First-principles data

P–O bond cleavage in PO(OH)2-OSi(OH)3 (a cluster model of phosphosilicate glass) by H3PO4 in aqueous solution, 3 additional explicit water molecules, 1 M etchant, direct pathway without adduct formation / LC-ωPBE-D3(BJ)/SMD//B3LYP-D4 (remark: this method missed its lab check; the change with temperature is unreliable) / per-bond log10 TST rate (rate in s⁻¹) for 1 M etchant at T = 80 °C: -10.5 / per-bond log10 TST rate (rate in s⁻¹) for 1 M etchant at T = 160 °C: -8.2